Computed values

crystal & symmetry & case & functional & result \\
\hline
SnYF$_7$ & P2$_1$ & Sn-119 Moessbauer spectrometry & DFT (r2SCAN) & isomer shift against CaSnO3 or SnO2 (Sn) -0.40 mm/s; quadrupole splitting (Sn) 0.22 mm/s; field gradient Vzz (Sn) -2.47 ×10²¹ V/m²; field gradient's asymmetry (Sn) 0.78 \\
Mn$_2$Ce$_2$C$_3$ & C2/m & - & DFT (r2SCAN) & formation energy -0.3 eV/atom \\
SnK$_2$Br$_4$ & P2$_1$2$_1$2 & - & r2SCAN+rVV10 & hydrostatic bulk modulus 15.9 GPa \\
SnCrO$_4$ & I$\bar{4}$m2 & - & r2SCAN+U & states at the Fermi level 0.054 per eV per atom \\